## TiNb4Ge3 (I4/mcm), (101) surface, 11.2 Å film
PBEsol results
D(E) averaged from about 0.2 eV below to about 0.2 eV above E_F: 0.721 states/eV per atom

## LiF2H (R-3m), O_F center, site fraction 1/16
LDA results
calculated maximum gap around the Fermi energy: 6.600 eV
calculated electronic gap between occupied and empty levels: 0.000 eV

## HfSnSe4, freestanding sheet
r2SCAN results
unit-cell parameter a: 3.773 angstrom
unit-cell edge length b: 6.678 angstrom
⟨d_NN⟩: 2.684 angstrom
thickness t measured between outermost atomic centres: 3.134 angstrom
average distance d_avg from Hf to the 6 nearest atoms: 2.684 angstrom

## WRu4Al3 (I4/mmm)
PBEsol results
bulk modulus: 252 GPa

## CsRbAuP (P2_1/m), neutral H_i center, 32 atoms per supercell
r2SCAN+D4 results
remark: doubtful
total spin magnetic moment of the cell: 0.447 μB
highest spin magnetic moment among all atomic sites: 0.018 μB

## Zr2CuAs4 (P-4m2)
LDA results
D(E) averaged from about 0.4 eV below to about 0.4 eV above E_F: 0.266 states/eV per atom

## AgCr4AlS8 (F-43m)
PBEsol+SOC results
remark: not the ground state
highest spin magnetic moment among all atomic sites: 2.914 μB
magnitude of the largest atomic orbital magnetic moment: 0.022 μB

## Pb5CdSe6 (C2/m), (010) surface, 12.8 Å film
BLYP results
remark: doubtful: it includes the strain energy of another functional's geometry
surface energy σ: 0.13 J/m^2

## TiCu2 (P6/mmm), Nb_Ti center, site fraction 1/9
r2SCAN results
substitution energy: 0.15 eV

## HfPtNi4 (F-43m), Pd_Ni center, site fraction 1/16
PBEsol results
unit-cell parameter a: 6.714 angstrom
doped-site bond distance d_avg, averaged over the 6 nearest neighbours: 2.436 angstrom
per-atom volume change ΔV/V_0: 1.764 %

## Ti2FeIr2CuAl2 (P-4m2), neutral Ti vacancy, 32-atom cell
PBEsol results
D(E) averaged from about 0.4 eV below to about 0.4 eV above E_F: 0.448 states/eV per atom

## ordered Pd4Te0.5Se0.5 (C2)
PBEsol results
remark: doubtful: the cell and its end members may not have kept one structure
energy relative to the composition-weighted average of Pd4Te and Pd4Se in their Fdd2 forms: -7.336 meV per atom